We ran r²SCAN+rVV10 on orthorhombic Pca2_1 HfO2 with Y and Sc on 3.12% and 3.12% of the cation sites and compensating V_O on 1.56% of the O sites (stress-free, one quasi-random Hf30YScO63 cell, uniform polarization reversal with the polar and spacer layers swapping roles) (remark: another path to the same state is lower) and found that its saddle-point volume per cation site is 35.46 Å³ and its calculated band-gap energy (at the transition state) is 4.17 eV.
When the gas-phase reaction CrCp(CO)2(NO) → CrCp(CO)2 + NO is calculated with a collision-limit estimate on ωB97M(2)//PBE0-D3(BJ) (remark: not checked against measurements; far from the other functionals), the log10(k∞,max/s⁻¹) at 200 °C is -25.3, the log10(k∞,max/s⁻¹) at 300 °C is -17.5 and the log10(k∞,max/s⁻¹) at 400 °C is -12.0.
When a C atom (in C6H15O3Si; bonded to 2 H, O and C; C-O 1.45 Å, C-C 1.51 Å) of reacted Si(OEt)4 (split into C6H15O3Si (on Ir and O) and C2H5O (on Ir)) on Ir(111)-(2×2) with 0.25 ML of O in fcc sites (coverage 0.98 per nm²) is calculated with PBEsol ΔSCF on r²SCAN+rVV10 geometries (remark: not checked against measurements; other products may be lower), the core-level C 1s binding-energy shift (relative to C bonded to 2 H, O and C in gaseous Si(OEt)4, after adding the adsorbate-free surface's work function) is -0.51 eV.
We ran ωB97X-D3(BJ) on gaseous Ge(SiMe3)Cl3⁻ (doublet, anion of: trichloro(trimethylsilyl)germane) and found that its maximum Cl-Ge-Si angle is 100 degrees.
We ran rev-vdW-DF2 on r²SCAN+rVV10 geometries on the reaction P=O + H2O → P(OH)-OH of one molecule with one P=O bond in BPSG dielectric containing three boron and two phosphorus atoms per 14 silicon atoms (represented by Si28B6P4O75) (at one 1.45 Å bond picked as typical, with the attacked P bonded to O at 1.45, O at 1.57, O at 1.57 and O at 1.58 Å, and the double bond's O to P at 1.45 Å, the 2nd of 2 such) (remark: not checked against measurements; the glass is a bond-switching model) and found that its insertion energy of the intact molecule from the gas phase to a site beside the bond in the empty glass is -0.71 eV.
We ran r²SCAN+rVV10//rev-vdW-DF2 on NO adsorbed on Si-terminated tetragonal WSi2(112) (1.24 nm² cell) (remark: not checked against measurements; the surface itself rearranges; at best metastable in rev-vdW-DF2) and found that its integral adsorption energy per adsorbate at 6.4 nm⁻² (negative if bound) is -2.69 eV, its integral adsorption energy per adsorbate at 7.2 nm⁻² (negative if bound) is -2.62 eV and its integral adsorption energy per adsorbate at 9.6 nm⁻² (negative if bound) is -2.20 eV.
When P42/nmc HfO2 containing 3.12 cation% Si and non-compensating O vacancies on 1.56% of the O sublattice (stress-free, one quasi-random Hf31SiO63 cell) is calculated with HSE06 (remark: not checked against measurements; the tetragonal cell is distorted, and is tetragonal only on average; the cell is held, and may deform if free), the direction-averaged optical permittivity is 4.51.
We ran r²SCAN-D4//ωB97X-D3(BJ) on the gas-phase dissociation SiFClI2 → SiFClI + I (remark: not checked against measurements) and found that its 0 K bond dissociation energy is 2.97 eV.
When the surface reaction TaI* + H* → Ta* + HI* on the Si-terminated TaSi2(10-12) surface is calculated with r²SCAN+rVV10//rev-vdW-DF2 (remark: the same calculation in rev-vdW-DF2 missed its lab check), the E_TS − E_IS, with the reactants adsorbed separately as the initial state is 2.98 eV.
We ran ωB97M-V//ωB97X-D3(BJ) on the electron-induced ion-pair dissociation of gaseous C2F5CH2OH into OH⁻ and rearranged CF3CF2CH2⁺ (parent molecule: 2,2,3,3,3-pentafluoro-1-propanol) (remark: not checked against measurements) and found that its 0 K thermochemical threshold energy is 10.33 eV.
When the gas-phase electron-impact dissociative ionization CuH2 + e⁻ → H⁺ + CuH + 2e⁻ is calculated with r²SCAN-D4//ωB97X-D3(BJ) (remark: not checked against measurements), the 0 K thermochemical threshold energy is 15.21 eV.
When GaN (space group P6_3mc) doped with 9.2×10²⁰ cm⁻³ of Be replacing 2.08% of the Ga atoms (periodic array of neutral dopants, at the undoped r2SCAN lattice, no spin-orbit coupling) is calculated with TASK on r²SCAN geometries (remark: not checked against measurements), the rigid-band E_V − E_F of the undoped host at the same hole density is 0.136 eV and the DOS at the Fermi level in the rigid-band approximation (undoped host, same hole density) is 1.1e+22 per eV per cm³.
We ran r2SCAN on tetragonal P42/nmc HfO2 with Ba substituting 9.38% of the cation sites and charge-compensating vacancies on 4.69% of the O sites (stress-free, one quasi-random Hf29Ba3O61 cell) (remark: the same calculation in r2SCAN+rVV10 missed its lab check; a more distorted form of the stress-free polar phase is lower; the tetragonal cell is distorted, and is tetragonal only on average) and found that its energy relative to the polar orthorhombic Pca2_1 phase is -67.7 meV per formula unit.
When the point defect Fe_Al in L12 Al3Sc is calculated with RPBE (remark: not checked against measurements), the strain derivative of the defect formation energy for uniaxial stress along [100] (tensile strain positive), maximum over defect orientations is 17 meV/%.
We ran r2SCAN on Sc-doped wurtzite GaN with Sc on 25% of cation sites, confined to alternate (0001) planes (stress-free, Ga36Sc12N48 cell) (remark: the same calculation in r2SCAN+rVV10 missed its lab check) and found that its electronic dielectric constant in the basal plane is 5.74 and its ε_∞ parallel to c is 5.76.
When Si at the (11-21)[1-100] symmetric tilt grain boundary in hcp Ru (one solute atom per 0.84 nm²) is calculated with PBEsol (remark: the same calculation in r2SCAN missed its lab check), the E_seg at the most favorable segregation site, relative to a substitutional site in bulk Ru (negative if bound) is -0.77 eV.
When the gas-phase conversion of Rh(CH2CHCH2)3 to Rh(CH2CHCH2)2I via protonolysis by HI with release of CH3CHCH2 is calculated with ωB97X-D3(BJ), the entropy of reaction at 298 K and 1 bar is 46.8 J/(mol K) and the ΔZPE of reaction is 10.1 kJ mol⁻¹.
When Ti at the coincidence interface of Mo(110) with Si-terminated 3C-SiC(111) (one solute atom per 0.84 nm², matched at 6:5 surface cells, rotated by 19.5°, SiC strained by 2.3% and 0.2%) is calculated with RPBE (remark: the same calculation in r2SCAN missed its lab check; an idealized interface, with no sites tried inside the SiC; includes a transfer of charge that parted faces wouldn't have), the solute-induced change in the work of separation per solute atom in the Rice-Wang model, solute on the SiC side after fracture (negative = embrittling) is 0.59 eV.
When N on O's site next to N on O's site in beta-Ga2O3 [C2/m] (charge +1, spin 1/2, on the O site with 3 Ga at a mean 1.87 Å and the O site with 3 Ga at a mean 1.87 Å, about C2h symmetry, nucleus: Ga with 5 O at 1.90 to 2.08 Å and 1 N at 2.30 Å, 2.3 Å from the atom with the most spin, mean of 2 alike) is calculated with r²SCAN on HSE06 geometries (remark: this charge is never the stable one; the isotropic part lacks core polarization; in a test radical the isotropic part was over 25% off the all-electron value), the isotropic hf interaction constant a of ⁶⁹Ga is 72.6 MHz and the anisotropic part (A∥ − a_iso)/2 of the ⁶⁹Ga hyperfine interaction is 11.0 MHz.
We ran r2SCAN on Ru occupying an Al site at the coincidence-site-lattice Σ7 (321)[-111] symmetric tilt boundary in CsCl-type RuAl (one antisite atom per 1.00 nm²) (remark: not checked against measurements) and found that its energy of the solute at its most stable segregation site minus that on a substitutional site in bulk RuAl is -0.30 eV.
We ran r²SCAN+rVV10 on magnesium-substituted zincblende Al0.75Sc0.25N with a cation-site dopant fraction of 18.8% balanced by vacancies at 6.25% of the nitrogen positions (stress-free, one quasi-random Al27Sc12Mg9N45 cell) and found that its V/N_cation is 24.03 Å³.
When the point defect Si_i in GaP (charge +2, no free-carrier scattering, 1e20 defects/cm³) is calculated with r²SCAN + T-matrix and Boltzmann transport (remark: this method missed its lab check on dopants that give free carriers; the defect's scattering is probably a little low), the κ_L at 200 K is 80.4 W/mK, the κ_L at 400 K is 42.2 W/mK and the κ_L at 600 K is 29.0 W/mK.
We ran optB88-vdW//rev-vdW-DF2 on the reaction CH3CH(CH)OH* → CH3C(CH)OH* + H* on Rh(111) (remark: not checked against measurements) and found that its reaction energy for separately adsorbed reactants and products is -0.21 eV.
We ran RPBE//r²SCAN+rVV10 on the removal of one surface atom as CF4(g) on 4H-SiC(0001), with one H on each top Si atom, after adsorbing 4.1 HF per nm² (0.98 nm² cell) (remark: not checked against measurements; a rebuilt layer, which a real surface needn't reach; an upper bound; on the hexagonally stacked one of this polytype's two terraces) and found that its removal energy at the easiest site found, with any ligands taken from the surface is 9.60 eV.
When *AlCl4 → *AlCl3 + *Cl on Al3Ta(110) (Al-terminated) is calculated with RPBE//rev-vdW-DF2 (remark: this method puts whole depositions too far uphill), the reaction energy for separately adsorbed reactants and products is -0.34 eV.
We ran RPBE ΔSCF on r²SCAN+rVV10 geometries on a surface Ni atom (bonded to 4 Si, and to Cl of the adsorbate; 0.2 Å above the adsorbate-free surface's top heavy atom; one of 2 alike) beside reacted WOCl4 (split into Cl3OW (on Ni and Si) and Cl (on Si)) on pristine (010) facet of Pnma NiSi (smallest lattice constant b) (coverage 0.89 per nm²) (remark: its lab check passed, but had no case like this; the thin slab distorts; the surface is metastable, as it has a lower form; other products may be lower) and found that its ΔBE(Ni 2p3/2) vs. the substrate peak is -0.89 eV.
When a Zn atom (bonded to 4 O; 3.48 Å from the defect) at an O vacancy (charge +2; the missing O was bonded to 2 Ga and 1 Zn; nearest metals Ga at 1.8 Å, Zn at 2.0 Å, Ga at 2.7 Å, Zn at 3.0 Å and Zn at 3.5 Å) in amorphous In-Ga-Zn oxide (In:Ga:Zn = 1:3:6) is calculated with r2SCAN (remark: not checked against measurements; a learned potential made the glass; includes a lasting rearrangement of the glass; without the cell's charged background, about 0.2 eV higher per unit of positive charge; with the core hole its sign may differ), the Zn 1s BE shift (initial state only) vs. mean Zn BE of the defect-free film is 0.01 eV and the initial-state zinc 1s core-electron binding energy minus that of the same atom without the defect is 0.22 eV.
We ran PBE0-D3(BJ) on the gas-phase reaction SiH3(NsBu2) → SiH(NsBu2) + H2 and found that its reaction enthalpy change, ΔH_rxn (298 K) is 154.5 kJ mol⁻¹ and its reaction entropy at 298 K and 1 bar is 111 J/(mol K).
When a single interstitial Tl atom in a-Si3N4 (charge +1, mean over cells) is calculated with r2SCAN (remark: a learned potential made the glass), the QTAIM charge of Tl at the transition state of migration is 0.70 e, the total magnetic moment at the transition state of migration is 0 Bohr magnetons, the shortest interatomic distance to Tl at the migration transition state is 2.24 Å and the deformation energy of the glass at the diffusion transition state is 5.51 eV.
When fcc Cs is calculated with PBEsol, the length of lattice vector a is 7.584 Å.
We ran DLPNO-CCSD(T)/CBS//B3LYP-D4 plus ωB97M-V/SMD solvation on the aqueous cleavage of the Al-N bond of [Al(OH)3-NH2]⁻ (a cluster model of AlN in an alkali) by acid hydrolysis with H3O⁺ (3 further explicit waters, etchant at 1 mol/L, hydrolysis) (remark: this method missed its lab check; the metal has fewer neighbors than in many solids, so may react far more easily than its film; the metal may hold too few waters; ωB97M-V's barriers on metals are below measured ones) and found that its free energy of activation ΔG_act (25 °C, max. rise from reactants or any prior minimum) is 30.5 kJ mol⁻¹ and its lg(k/s⁻¹) per bond from Eyring theory at 25 °C and c(etchant) = 1 mol/L is 7.5.
We ran r2SCAN on the point defect Pt_i in GaN (in its lowest form at each charge) (remark: not checked against measurements) and found that its lowest eigenvalue of the elastic dipole tensor in charge state +1, with the Fermi level at the VBM (positive for lattice expansion) is 25.8 eV, its median eigenvalue of P_ij for q = +1 and E_F = E_v (positive = lattice expansion) is 26.1 eV and its largest principal value of the elastic dipole tensor in charge state +1 with the Fermi level at the VBM (positive for lattice expansion) is 34.5 eV.